Calculated properties

1. Zr5Si (space group R32), in the unit cell of Ti5Si: r²SCAN+D3(BJ)-ATM DOS within ~0.2 eV of EF 0.765 states/eV per atom
2. ordered HfIn0.5Al0.5 (space group I-4m2): mBEEF DOS within ~0.2 eV of EF 0.386 states/eV per atom, average Fermi velocity 3.733 10⁵ m/s
3. PbTe3 (space group P4/mmm): PBEsol (remark: doubtful: the k-mesh, or the interpolation on it, may be too coarse) DOS within ~0.2 eV of EF 0.428 states/eV per atom, average Fermi velocity 10.79 10⁵ m/s
4. ReMoS3Te (space group P3m1), at 1.5 GPa: rVV10 DOS within ~0.2 eV of EF 0.393 states/eV per atom
5. La2PtCu (space group Amm2), (100)-plane biaxial strain: -1.2%: HSE06 DOS within ~0.2 eV of EF 0.736 states/eV per atom, average Fermi velocity 4.302 10⁵ m/s, energy relative to the unstrained structure 1.546 meV per atom, mean in-plane stress σ∥ (positive = tensile) -0.874 GPa
6. TaCo2P2 (space group P-3m1): LDA DOS within ~0.2 eV of EF 0.539 states/eV per atom
7. NbPSe (space group Immm): PBEsol DOS within ~0.2 eV of EF 0.507 states/eV per atom
8. Ti3S (space group R-3c): r²SCAN+rVV10 DOS within ~0.2 eV of EF 0.931 states/eV per atom
9. CoNiSi2 (space group Pmn21): optB86b-vdW DOS within ~0.2 eV of EF 0.331 states/eV per atom
10. ordered Hf1.5Zr0.5Al (space group P-3m1): r2SCAN DOS within ~0.2 eV of EF 0.826 states/eV per atom, ħω_p (directional average) 3.892 eV, ωp (basal plane) 3.561 eV, free-carrier plasma energy in the c direction 4.482 eV, mean ρ0 × λ over crystal directions 12.82 10⁻¹⁶ Ω m², resistivity–mean free path product in the basal plane 14.66 10⁻¹⁶ Ω m²
11. CaGa3Al (space group I4mm), under 8 GPa: HSE06 DOS within ~0.2 eV of EF 0.151 states/eV per atom
12. Zr3Ga (space group Pmmn): PBEsol DOS within ~0.2 eV of EF 0.957 states/eV per atom, arithmetic mean of the Voigt and Reuss shear moduli 35.48 GPa, aggregate Young's modulus Y (VRH) 95.77 GPa, isotropic Poisson ratio (VRH) 0.350, polycrystalline longitudinal elastic wave velocity vl 4.652 km s⁻¹, isotropic aggregate VS 2.237 km s⁻¹
13. CaMgRh2Ge2 (space group P-3m1): BEEF-vdW DOS within ~0.2 eV of EF 0.571 states/eV per atom
14. Mo2Sn3Sb (space group Fmm2): PBEsol+SOC DOS within ~0.2 eV of EF 0.519 states/eV per atom
15. BaOs2O6 (space group P-31m): BEEF-vdW DOS within ~0.2 eV of EF 0.617 states/eV per atom
16. MoRu7 (space group Cmm2): rev-vdW-DF2 DOS within ~0.2 eV of EF 0.821 states/eV per atom
17. Eu2Rh4AsP3 (space group Amm2): optB86b-vdW+U (remark: doubtful) DOS within ~0.2 eV of EF 0.572 states/eV per atom
18. rutile ruthenium(IV) oxide, (001)-plane biaxial strain: -2.25%: mBEEF DOS within ~0.2 eV of EF 0.447 states/eV per atom, energy relative to the unstrained structure 15.18 meV per atom, mean in-plane stress σ∥ (positive = tensile) -10.86 GPa
19. Cu2Ga3 (space group P-3m1), uniaxially strained by +2.25% along [0001]: PBEsol DOS within ~0.2 eV of EF 0.359 states/eV per atom, energy relative to the unstrained structure 2.776 meV per atom, applied uniaxial stress (σ > 0 for tension) 2.143 GPa
20. BaPdP (space group P-6m2): r²SCAN-L DOS within ~0.2 eV of EF 0.567 states/eV per atom, average Fermi velocity 4.702 10⁵ m/s
21. SrNiAgZn2 (space group Cmcm): r²SCAN+rVV10 DOS within ~0.2 eV of EF 0.508 states/eV per atom
22. Pd2AuIn3 (space group P-3m1): BEEF-vdW DOS within ~0.2 eV of EF 0.275 states/eV per atom
23. MgTaNi2 (space group P4/mmm): HSE03 DOS within ~0.2 eV of EF 0.314 states/eV per atom, average Fermi velocity 5.803 10⁵ m/s
24. Ag2SnH6 (space group Fm-3m): PBEsol DOS within ~0.2 eV of EF 0.190 states/eV per atom
25. ZrNb2Si2C5 (space group P3m1): HSEsol DOS within ~0.2 eV of EF 0.274 states/eV per atom
26. WAl (space group Pmma), on the lattice of WIr: LDA DOS within ~0.2 eV of EF 0.511 states/eV per atom, average Fermi velocity 5.817 10⁵ m/s
27. MgTiIrZn (space group F-43m): WC DOS within ~0.2 eV of EF 0.772 states/eV per atom, average Fermi velocity 3.121 10⁵ m/s
28. Au3Sn2In (space group P-6m2): r2SCAN DOS within ~0.2 eV of EF 0.301 states/eV per atom
29. Y3Ru2In (space group P4/mmm), (110)-plane biaxial strain: +2%: PBEsol DOS within ~0.2 eV of EF 0.536 states/eV per atom, energy relative to the unstrained structure 6.250 meV per atom, mean in-plane stress σ∥ (positive = tensile) 2.243 GPa
30. Mg2Y (space group I4/mmm): WC+SOC DOS within ~0.2 eV of EF 0.922 states/eV per atom, average Fermi velocity 4.210 10⁵ m/s
31. BaAgZn2 (space group R-3m): HSE06 DOS within ~0.2 eV of EF 0.497 states/eV per atom, average Fermi velocity 6.692 10⁵ m/s
32. Fe2CoGe (space group P4/mmm): PBEsol+SOC DOS within ~0.2 eV of EF 0.964 states/eV per atom, max. atomic spin moment ms 2.323 μ_B, largest orbital moment magnitude on any atom 0.057 μ_B